Calculated properties

clean Cu(111) surface, reaction HfCl4 → HfCl3* + Cl* at a full inhibitor layer of 2,2,6,6-tetramethyl-3,5-heptanedione (enol) (bound by Hthd → C11H19O2* + ½ H2; 1.3 per nm²), less one molecule per cell,, 1.48 nm² supercell / r2SCAN+rVV10 / reacting Hf–Cl bond distance at the saddle point 3.17 angstrom / reacting Cl–Cu bond distance at the saddle point 2.40 angstrom
clean Ru(0001) surface, reaction HfCl4 → HfCl3* + Cl* at a full inhibitor layer of hexafluoroacetylacetone (enol) (bound by Hhfac → C5HO2F6* + ½ H2; 2.5 per nm²), less one molecule per cell,, 1.57 nm² supercell / r2SCAN+rVV10 / reacting Hf–Cl bond distance at the saddle point 3.60 angstrom / reacting Hf–Ru bond distance at the saddle point 3.89 angstrom / reacting Cl–Ru bond distance at the saddle point 3.26 angstrom